First-principles data

Cu2InGaO4 (space group P-3m1) by GGA-PBEsol → shear modulus (Hill average) 43.65 GPa, Young's modulus (Hill average) 119.1 GPa, elastic constant C11 188.1 GPa, elastic constant C12 86.18 GPa, elastic constant C13 110.8 GPa